DFT results

Crystal & Symmetry & Case & Method & Cell volume per atom [Å^3/atom] \\
\hline
SbAgSn2Al2 & P-6m2 & - & DFT-PBE & 23.0 \\
ordered W0.5Mo0.5 & Imma & started as Imma & DFT-PBEsol & 15.5 \\
ordered Mg0.25Cd0.5Zn0.25Te & Cm & +2% biaxial strain in the (001) plane & DFT-PBE & 34.7 \\
In3P2Sb & P3m1 & - & PBE+D4 & 28.8 \\
PbCdSeTe & R3m & +0.8% uniaxial strain along [0001] & PET-OMat-S (machine-learned potential) & 29.4 \\
Ta2W2CN3 & Imm2 & - & DFT-r2SCAN & 10.6 \\
In2GaP3 & P3m1 & +0.5% biaxial strain in the (0001) plane & DFT-PBEsol & 23.8 \\
NbZr2O6 & Immm & at 4 GPa & PET-MAD-S 1.6 (machine-learned potential) & 10.6 \\